Simulation summary

tetragonal Cs2TcOF5 in #107 by DFT-HSE06 -> calculated E_gap 2.04 eV
orthorhombic Rb4Cu2BiAs in #38 by DFT-HSE06 -> calculated E_gap 1.37 eV
hexagonal Y3Ni2In3 in #189 by DFT-r2SCAN -> calculated E_gap 0.00 eV
orthorhombic SnGe3O8 in #71 by GW (G₀W₀@r2SCAN) -> calculated E_gap 3.87 eV
Ba4YCu3O9 in Pm-3n by DFT-HSE06 -> calculated E_gap 0.00 eV
triclinic C12H10BiCl3N2 in #2 by DFT-HSE06 -> calculated E_gap 3.13 eV
tetragonal Sr2Pt4Sb3As in #115 by DFT-HSE06 -> calculated E_gap 0.00 eV
orthorhombic CsRbS2 in #62 by DFT-HSE06 -> calculated E_gap 2.75 eV
tetragonal Y5NS4 in #139 by DFT-HSE06 -> calculated E_gap 0.00 eV
monoclinic C8H10N2 in #14 by DFT-HSE06 -> calculated E_gap 7.59 eV
pyrochlore Y2Ti2O7 in Fd-3m by GW (G₀W₀@r2SCAN) -> calculated E_gap 4.81 eV
CdAs2 in P21/c by r2SCAN+rVV10 -> calculated E_gap 0.23 eV; vs experimental value: CdAs2 (tetragonal, I4122): band gap 1.0 eV